Computed values

rhombohedral Be3AlPSe3 (R3m, rhombohedral) / HSE06 hybrid DFT / computed least direct gap 3.81 eV / computed band gap with spin-orbit coupling 2.63 eV / density 3.70 g/cm³ / energy above competing phases 34 meV/atom
orthorhombic HgSnSe3 (C222, orthorhombic) / r2SCAN+rVV10 / density 6.16 g/cm³ / energy above competing phases 50 meV/atom / cohesive energy 2.78 eV/atom
ZnIn2SnO6 (R3) / HSE06 hybrid DFT / formation energy -1.6 eV per atom
cubic BaSrGaTaO6 (F-43m, cubic), (211) surface / r2SCAN meta-GGA / surface energy 1.4 J/m²
KSr2As (R-3m) / r2SCAN+rVV10 / spin polarisation of the current, negative for the minority spin 5 % / root-mean-square Fermi velocity 5.11 10⁵ m/s / lowest plasma frequency of any direction 1.45 eV / resistivity times mean free path 38.5 10⁻¹⁶ Ω m² / resistivity times mean free path, along the best axis 28.8 10⁻¹⁶ Ω m² / resistivity times mean free path, along the worst axis 119.3 10⁻¹⁶ Ω m²
monoclinic LiAlSiS4 (Pc, monoclinic) / time-dependent r2SCAN / main peak of electron energy loss by TDDFT 19.0 eV
rhombohedral Zr2CI2 (R-3m, rhombohedral) / the Boltzmann equation for a metal (on r2SCAN's electron-phonon coupling, with PBEsol's spin-orbit correction) / mean free path of electrons at 300 K 23.1 nm / phonon-limited resistivity at 300 K in r2SCAN, with any correction for spin-orbit coupling 48.78 μΩ cm / resistivity at 300 K of a square wire 8 nm wide in r2SCAN, with any correction for spin-orbit coupling 71.2 μΩ cm / Drude lifetime of the electrons at 300 K in r2SCAN, with any correction for spin-orbit coupling 35.4 fs / ratio of the highest to the lowest resistivity by direction in r2SCAN, with any correction for spin-orbit coupling 40.10 / phonon-limited resistivity at 300 K along the best direction in r2SCAN, with any correction for spin-orbit coupling 32.92 μΩ cm
orthorhombic MgAlSiP3 (C2221, orthorhombic) / r2SCAN meta-GGA / density 2.30 g/cm³ / energy above competing phases 19 meV/atom / cohesive energy 3.93 eV/atom
trigonal ZrNb2C3 (P-3m1, trigonal) / PBEsol with the coupling to phonons / Sommerfeld coefficient γ 6.24 mJ/(mol K²)
hexagonal LiLu2CH3 (P63/mmc, hexagonal) / r2SCAN meta-GGA / net magnetic moment 0.0 μB per atom
orthorhombic cobalt(IV) oxide (Pbcn, orthorhombic) / r2SCAN meta-GGA / formation energy -1.1 eV per atom
rhombohedral Y2BiTe (R-3m, rhombohedral) / r2SCAN meta-GGA / formation energy -1.3 eV per atom
BaHg2As2 (Pnma) / r2SCAN meta-GGA / formation energy -0.6 eV per atom
rhombohedral Ca6Mg(CO3)7 (R-3, rhombohedral) / r2SCAN meta-GGA / computed band gap 5.8 eV
BOF (Pca21) / r2SCAN meta-GGA / static dielectric constant 4
orthorhombic Rb3ReO5 (P212121, orthorhombic), (100) surface / r2SCAN meta-GGA / surface energy 0.2 J/m²
orthorhombic Ge2Se3 (Cmcm, orthorhombic) / HSE06 hybrid DFT / computed band gap 1.5 eV [measured: Ge2Se3 (amorphous): optical gap 1.8 eV]
rhombohedral Be2GaF7 (R-3, rhombohedral), temperature: 300, grain: 20 / r2SCAN meta-GGA / lattice thermal conductivity along c at 300 K by the Boltzmann equation in r2SCAN 4.11 W/(m K)
NaHg4 (I4/m) / r2SCAN meta-GGA / computed band gap 0.0 eV [measured: NaHg4 (hexagonal): band gap 0 eV (a metal, no gap)]
monoclinic CaGdTiMoO6 (P21, monoclinic) / r2SCAN+U / lowest optical vibration at Γ 95 cm⁻¹
hexagonal NaAu2Tl (P63/mmc, hexagonal), (10-11) surface / r2SCAN meta-GGA / surface energy 0.5 J/m²
hexagonal Mg2NbS2F3 (P-6m2, hexagonal) / HSE06 hybrid DFT / computed least direct gap 1.75 eV
Cs2NaGaOS2 (P21/c), (010) surface / r2SCAN meta-GGA / surface energy 0.3 J/m²
orthorhombic Ba2InUS6 (Pmn21, orthorhombic) / r2SCAN meta-GGA / volume 26 Å³ per atom
cubic MgAgP (F-43m, cubic) / HSEsol / volume 18 Å³ per atom
monoclinic MgPa2O6 (C2/c, monoclinic), element: Mg / harmonic phonons in HSE06 (as a correction to r2SCAN's) / lowest optical phonon at Γ (negative if imaginary) by HSE06 78 cm⁻¹ / highest phonon at Γ without the LO shift by HSE06 708 cm⁻¹ / lowest phonon among the waves that double the cell (negative if imaginary) by HSE06 -18 cm⁻¹ / most imaginary phonon (negative, or 0 if there is none) by HSE06 -18 cm⁻¹ / top of the phonon spectrum by HSE06 727 cm⁻¹
rhombohedral TlGa13Te20 (R3, rhombohedral) / HSE06 hybrid DFT / computed least direct gap 1.28 eV
Mg4VO5 (P-3m1) / r2SCAN+U / bulk modulus 170 GPa
Be2Ge3O8 (Pmn21) / r2SCAN meta-GGA / formation energy -2.1 eV per atom
tetragonal Na4Fe3Ge3O12(O3) (P-4, tetragonal) / r2SCAN+U / largest atomic moment 3.82 μB / magnetisation 0.03 T / lead of parallel spins over the best other order -7 meV per magnetic atom
orthorhombic AlTeBr (Pbca, orthorhombic) / r2SCAN meta-GGA / mean electron effective mass 0.83 electron masses
tetragonal NaHg8 (I4/mmm, tetragonal) / r2SCAN meta-GGA / volume 26 Å³ per atom